Computed values

HSE06 predicts that the Li interstitial (Li_i) in alpha-Bi2Te3 has a distance from the Li atom to its nearest neighbour, Te (charge +1) of 2.93 Å.